First-principles data

(2×1) reconstruction of clean Si(001), band of the antisymmetric deformation of SiH3 bonded to Si (mixed with the scissor of SiH2 bonded to C and Si; 2 modes per cell) at the reacting site after the step Si2H6(g) → Si2H5* + H* (at the two atoms of one dimer (bare Si and bare C)), 2.4 nm² supercell by DFT-PBEsol (remark: not checked against measurements; the product may have lower forms) => integrated IR absorption intensity per cell, polarised along the surface normal 40 km/mol
Q³ α-cristobalite SiO2(101) surface (4.9 SiOH nm⁻²), band of the bend of OH bonded to Si (2 modes per cell) at the reacting site after the step O-H* + Si(nPr)Cl3 → O-SiCl3* + C3H8, 1.6 nm² supercell by rev-vdW-DF2 (remark: not checked against measurements; the product may have lower forms; less sure, as it couples to atoms that were held) => integrated IR absorption intensity per cell, polarised along the surface normal 77 km/mol
β-Si3N4(0001) surface terminated with 6.0 NH2 and 6.0 NH per nm², band of the rock of NH2 bonded to two Si (one mode per cell) at the reacting site after the step N-H* + MoF6 → N-MoF5* + HF, 1.5 nm² supercell by rev-vdW-DF2 (remark: not checked against measurements; the product may have lower forms; less sure, as it couples to atoms that were held) => integrated IR absorption intensity per cell, polarised along the surface normal 1.4 km/mol